formula, symmetry, case, functional, remark, ΔE_sub [eV]
Mg2Mo3O8, P63mc, "Na substituting for Mg (6-fold site), 1 in 4", r²SCAN+D3(BJ), doubtful: this method may have relaxed the cell to another structure than the given one, 2.54
alpha-PbO2-type SnO2, Pbcn, "Cu replacing Sn (CuSn), substituted fraction x = 1/16", MACE-MPA-0 (machine-learned potential), -, 5.02
Ga2V2Nb, P4/mbm, "Fe replacing vanadium (Fe_{V}), substituted fraction x = 1/12", HSE06, doubtful: it includes the strain energy of another functional's geometry, 0.02
LuLi2KSb2, P-3m1, "Mg replacing Li (MgLi), substituted fraction x = 1/18", PBEsol, -, 1.01
Fe2Cs4O5, C2/c, "Zn replacing Fe (ZnFe), substituted fraction x = 1/8", HSE06, not the ground state; doubtful: it includes the strain energy of another functional's geometry, 2.09
NbTaSc2O8, C2, "N replacing O (NO) (site 4 of 4), substituted fraction x = 1/32", PBEsol, doubtful: this method may have relaxed the cell to another structure than the given one, 5.39
TaCaAs2, R-3m, "Sr replacing Ca (SrCa), substituted fraction x = 1/7", PBEsol, -, 0.25
ZnCu2Y3Mg3, P31m, "Pd replacing Cu (PdCu), substituted fraction x = 1/6", MACE-MPA-0 (machine-learned potential), -, -1.46
V2Ca3O8, C2/m, "W replacing vanadium (W_{V}), substituted fraction x = 1/8", r²SCAN+D3(BJ)-ATM, doubtful: it includes the strain energy of another functional's geometry, 2.46
TaCs2BrI5, I4mm, "Te replacing Br (TeBr), substituted fraction x = 1/4", OFR2, doubtful: it includes the strain energy of another functional's geometry, 1.09
VSiTe, P4/nmm, "Se replacing Te (Se_{Te}), substituted fraction x = 1/8", rVV10, -, -0.49
Pt3Si, Pnma, "Co substituting for Pt (site 2 of 2), 1 in 24", r²SCAN+rVV10, doubtful: it includes the strain energy of another functional's geometry, 0.61
ordered SrMg0.25Zn0.75, Pmm2, "La replacing Sr (LaSr) (next to 2 Mg and 5 Zn), substituted fraction x = 1/16", PBEsol, -, 0.18
Cu3N, Pm-3m, "Ti replacing Cu (TiCu), substituted fraction x = 1/24", PBEsol, doubtful: the cell isn't fully relaxed, -0.33
Ti3Si, Cmcm, "As replacing Si (AsSi), substituted fraction x = 1/8", LDA, doubtful: it includes the strain energy of another functional's geometry, -0.32
ScRuGa5, P4/mmm, "Lu substituting for Sc, 1 in 4", HSE06, -, 0.02